{"formula": "TiNb5C5 (titanium niobium carbide)", "sg": "C2/m, #12", "xc": "r2SCAN", "DOS(E_F) [per eV per atom]": 0.33}
{"formula": "intermetallic Mn3Fe9Co", "sg": "P1, #1", "xc": "r2SCAN", "DOS(E_F) [per eV per atom]": 0.64}
{"formula": "Ba4Bi3NiO12", "sg": "Im-3m", "xc": "r2SCAN+U", "DOS(E_F) [per eV per atom]": 0.075}
{"formula": "intermetallic Sc5NiGa2", "sg": "Pbam, #55", "xc": "r2SCAN", "DOS(E_F) [per eV per atom]": 0.69}
{"formula": "intermetallic Ba8AuZn2", "sg": "C2/m, #12", "xc": "r2SCAN", "DOS(E_F) [per eV per atom]": 1.02}
{"formula": "intermetallic SrAuCd", "sg": "Pnma, #62", "xc": "r2SCAN", "DOS(E_F) [per eV per atom]": 0.51}
{"formula": "intermetallic Pd6ZnAl", "sg": "Cmmm, #65", "xc": "r2SCAN", "DOS(E_F) [per eV per atom]": 0.53}
{"formula": "intermetallic Hf3TiIn", "sg": "Cmcm, #63", "xc": "r2SCAN", "DOS(E_F) [per eV per atom]": 0.86}
{"formula": "intermetallic Ag9Ga2Sn", "sg": "P4/mmm, #123", "xc": "r2SCAN", "DOS(E_F) [per eV per atom]": 0.31}
{"formula": "intermetallic La3Zn4Al4", "sg": "Immm, #71", "xc": "r2SCAN", "DOS(E_F) [per eV per atom]": 0.58}
{"formula": "intermetallic LaNiZn4", "sg": "P-6m2, #187", "xc": "r2SCAN", "DOS(E_F) [per eV per atom]": 0.54}
{"formula": "RbCoMnSe3 (rubidium cobalt manganese selenide)", "sg": "P21/m, #11", "xc": "r2SCAN", "DOS(E_F) [per eV per atom]": 0.18}